| compound | space group | case | method | remark | electron effective mass [mₑ] |
|---|---|---|---|---|---|
| Cs2Pd2PtSe4 | Fmmm | - | r2SCAN | - | 1.14 |
| HfSn5Se12 | C2 | - | HSE06 | doubtful: it relaxed to a cell whose proportions differ from the given one's by over 8% | 0.40 |
| MgGa2S4 | Cmcm | - | HSE06 | - | 0.27 |
| YGaN2 | R3m | - | r2SCAN+SOC | - | 0.20 |
| Ba4SSe3 | Cmmm | - | LDA | doubtful | 0.41 |
| BeCd2O3 | Imm2 | - | r2SCAN | - | 0.21 |
| InGaB2N4 | R3m | - | PBEsol | - | 0.31 |
| Cs2HgIBr3 | Immm | - | LDA | - | 0.51 |
| BiSbSTe2 | C2/m | - | BEEF-vdW | doubtful: the gap is so narrow that the bands may be inverted | 0.17 |
| Zr3Se2SH3Cl3 | Cm | - | HSE06+D3(BJ) | doubtful | 0.77 |
| CaZnC2N4 | R-3m | superlattice, 1/1 stacking | r2SCAN | - | 0.69 |
| CdAlGaSe3Te | P1 | - | PBEsol | - | 0.15 |
| BeCdSi2As4 | I-4 | - | WC | - | 0.24 |
| MgGaScSe2Te2 | C2 | - | r2SCAN+rVV10 | - | 0.54 |
| ZnIn2S2TeSe | P1 | - | optB86b-vdW | - | 0.14 |
| MgZnGa4O8 | F-43m | - | MN12-L | - | 0.27 |
| BaSrTe2 | R3m | - | MGGAC | - | 0.55 |
| Cd3ZnTe4 | R3m | - | LMBJ | - | 0.15 |
| Ca2P2O7 | C2/m | - | PBEsol | - | 0.51 |
| NaAg4I5 | I4/mmm | - | PBEsol | - | 0.44 |
| LaScIn2O6 | R-3 | - | r2SCAN | - | 0.42 |
| YLi5F8 | I-4m2 | - | PBEsol | - | 0.75 |
| LiCaSeCl | R3m | - | PBEsol | - | 0.40 |
| LiBiCl6 | P312 | - | PBEsol | doubtful | 0.30 |